Simulation summary

We ran PW91 on TaGa3 (I4/mmm) and found that its near-Fermi-level density of states (DOS, window half-width ≈ 0.2 eV) is 0.190 states/eV per atom and its average Fermi velocity is 4.307 10⁵ m/s.
We ran WC on KFeSSe (Cc) (remark: not the ground state) and found that its near-Fermi-level density of states (DOS, window half-width ≈ 0.2 eV) is 0.489 states/eV per atom, its electron spin polarization in an energy window around E_F is 48.39 % and its maximum local spin moment is 2.130 μ_B.
When B2 ScMg (Pm-3m) is calculated with DFT-PBE, the near-Fermi-level density of states (DOS, window half-width ≈ 0.2 eV) is 1.216 states/eV per atom and the average Fermi velocity is 3.241 10⁵ m/s.
We ran WC on WC-type niobium nitride (+1% [0001] uniaxial strain) and found that its near-Fermi-level density of states (DOS, window half-width ≈ 0.2 eV) is 0.112 states/eV per atom.
We ran DFT-PBEsol on Al2GeGa5 (P3m1) and found that its near-Fermi-level density of states (DOS, window half-width ≈ 0.2 eV) is 0.294 states/eV per atom.
When LiAlPCl (R3m) is calculated with DFT-PBEsol, the near-Fermi-level density of states (DOS, window half-width ≈ 0.2 eV) is 0.445 states/eV per atom and the average Fermi velocity is 2.203 10⁵ m/s.
When ZrTi3NbN5 (I4mm) (+2.4% biaxial strain in the (001) plane) is calculated with DFT-r2SCAN, the near-Fermi-level density of states (DOS, window half-width ≈ 0.2 eV) is 0.429 states/eV per atom, the strain energy is 22.65 meV/atom and the direction-averaged in-plane stress σ_ip (positive for tension) is 13.87 GPa.
We ran DFT-PBE on Li2MnCoAs2 (P-4m2) (+2.4% (001) biaxial strain) (remark: doubtful) and found that its near-Fermi-level density of states (DOS, window half-width ≈ 0.2 eV) is 0.538 states/eV per atom, its electron spin polarization in an energy window around E_F is 3.32 %, its maximum local spin moment is 2.503 μ_B, its strain energy is 5.965 meV/atom and its direction-averaged in-plane stress σ_ip (positive for tension) is 2.687 GPa.
We ran DFT-PBEsol on YAgOTe (R3m) (remark: doubtful) and found that its near-Fermi-level density of states (DOS, window half-width ≈ 0.2 eV) is 0.307 states/eV per atom.
When Pd2Co2GeSi (P-6m2) is calculated with DFT-PBE (remark: not the ground state), the near-Fermi-level density of states (DOS, window half-width ≈ 0.2 eV) is 0.653 states/eV per atom, the electron spin polarization in an energy window around E_F is -32.86 % and the maximum local spin moment is 1.170 μ_B.
When SnGe4C (P3m1) is calculated with DFT-PBE, the near-Fermi-level density of states (DOS, window half-width ≈ 0.2 eV) is 0.159 states/eV per atom, the Hill-averaged shear modulus G_H is 32.40 GPa, the VRH-averaged elastic modulus E is 81.64 GPa, the elastic modulus C11 is 92.21 GPa, the elastic modulus C12 is 37.12 GPa and the elastic modulus C13 is 30.16 GPa.
When ReSeTe (P-6m2) is calculated with r2SCAN+rVV10, the near-Fermi-level density of states (DOS, window half-width ≈ 0.2 eV) is 0.915 states/eV per atom.
We ran DFT (LDA) on ScNbP2Cl2 (P-6m2) and found that its near-Fermi-level density of states (DOS, window half-width ≈ 0.2 eV) is 0.586 states/eV per atom.
When Ge2SbGaTe5 (P3m1) is calculated with DFT-r2SCAN (remark: doubtful: the k-mesh, or the interpolation on it, may be too coarse), the near-Fermi-level density of states (DOS, window half-width ≈ 0.2 eV) is 0.247 states/eV per atom.
We ran DFT-PBEsol on niobium phosphide (Fm-3m) and found that its near-Fermi-level density of states (DOS, window half-width ≈ 0.2 eV) is 0.731 states/eV per atom, its average Fermi velocity is 6.729 10⁵ m/s and its total energy with respect to the Pnma structure is 265.0 meV/atom.
We ran PBE+D3(BJ) on Hg2PbP2 (P-4m2) (at p = 1.5 GPa) and found that its near-Fermi-level density of states (DOS, window half-width ≈ 0.2 eV) is 0.461 states/eV per atom.
We ran PBE+D3(BJ) on ruthenium diselenide (P-3m1) and found that its near-Fermi-level density of states (DOS, window half-width ≈ 0.2 eV) is 1.225 states/eV per atom, its average Fermi velocity is 2.911 10⁵ m/s, its Hill-averaged shear modulus G_H is 17.93 GPa, its VRH-averaged elastic modulus E is 49.51 GPa, its energy relative to the pyrite phase is 321.9 meV/atom and its Hill-averaged Poisson ratio is 0.381.
When RuTi (Pm-3m) (lattice fixed to that of RuAl) is calculated with optB88-vdW, the near-Fermi-level density of states (DOS, window half-width ≈ 0.2 eV) is 0.269 states/eV per atom, the average Fermi velocity is 7.573 10⁵ m/s, the Hill-averaged shear modulus G_H is 129.1 GPa, the VRH-averaged elastic modulus E is 337.6 GPa, the elastic modulus C11 is 522.7 GPa and the elastic modulus C12 is 177.2 GPa.
We ran DFT-PBE on WReS3Se (P3m1) and found that its near-Fermi-level density of states (DOS, window half-width ≈ 0.2 eV) is 0.592 states/eV per atom, its maximum local spin moment is 0.003 μ_B and its electron spin polarization in an energy window around E_F is 16.62 %.
We ran PBE+D3(BJ) on rocksalt lutetium monoselenide (Fm-3m) and found that its near-Fermi-level density of states (DOS, window half-width ≈ 0.2 eV) is 0.459 states/eV per atom and its average Fermi velocity is 8.873 10⁵ m/s.
When NbMoCN (P3m1) (+1.5% [0001] uniaxial strain) is calculated with LAK, the near-Fermi-level density of states (DOS, window half-width ≈ 0.2 eV) is 0.269 states/eV per atom and the average Fermi velocity is 3.659 10⁵ m/s.
We ran DFT-PBE on CrMoN2 (Pmm2) and found that its near-Fermi-level density of states (DOS, window half-width ≈ 0.2 eV) is 0.620 states/eV per atom and its average Fermi velocity is 3.522 10⁵ m/s.
When LaPd2Si2 (I4/mmm) (lattice fixed to that of LaMn2Si2) is calculated with DFT-PBEsol, the near-Fermi-level density of states (DOS, window half-width ≈ 0.2 eV) is 0.698 states/eV per atom.
We ran DFT-r2SCAN on AsTaTe4 (Cmmm) (at p = 0.5 GPa) and found that its near-Fermi-level density of states (DOS, window half-width ≈ 0.2 eV) is 0.355 states/eV per atom.
When Fe2SbTe (P-6m2) (-1.6% [0001] uniaxial strain) is calculated with DFT-r2SCAN, the near-Fermi-level density of states (DOS, window half-width ≈ 0.2 eV) is 0.833 states/eV per atom, the average Fermi velocity is 2.929 10⁵ m/s, the electron spin polarization in an energy window around E_F is -34.02 % and the maximum local spin moment is 1.868 μ_B.
We ran DFT (LDA) on CuRuRhNiAl4 (Pmm2) (under +2.25% shear between [100] and [010]) and found that its near-Fermi-level density of states (DOS, window half-width ≈ 0.2 eV) is 0.463 states/eV per atom.
When Zr3VC4 (Pm-3m) (-1% (110) biaxial strain) is calculated with DFT-r2SCAN, the near-Fermi-level density of states (DOS, window half-width ≈ 0.2 eV) is 0.317 states/eV per atom, the strain energy is 4.173 meV/atom and the direction-averaged in-plane stress σ_ip (positive for tension) is -5.497 GPa.
We ran DFT-r2SCAN on ThAu (Cmcm) (+1% (001) biaxial strain) and found that its near-Fermi-level density of states (DOS, window half-width ≈ 0.2 eV) is 1.044 states/eV per atom, its average Fermi velocity is 3.424 10⁵ m/s, its strain energy is 1.748 meV/atom and its direction-averaged in-plane stress σ_ip (positive for tension) is 1.065 GPa.
When ZrV3Si2Ge2 (Pm) (lattice fixed to that of ZrTi3Si2Ge2) is calculated with DFT-r2SCAN, the near-Fermi-level density of states (DOS, window half-width ≈ 0.2 eV) is 0.687 states/eV per atom, the electron spin polarization in an energy window around E_F is 35.65 % and the maximum local spin moment is 1.509 μ_B.
When CoNiGe4 (R-3m) (-0.5% [0001] uniaxial strain) is calculated with DFT (LDA), the near-Fermi-level density of states (DOS, window half-width ≈ 0.2 eV) is 0.316 states/eV per atom, the strain energy is 0.129 meV/atom and the applied uniaxial stress (σ > 0 for tension) is -0.678 GPa.
When LaNiInGa (Cmmm) is calculated with DFT-PBEsol, the near-Fermi-level density of states (DOS, window half-width ≈ 0.2 eV) is 0.749 states/eV per atom.
When Ta4Ru2N3 (C2/m) is calculated with DFT (LDA), the near-Fermi-level density of states (DOS, window half-width ≈ 0.2 eV) is 0.598 states/eV per atom.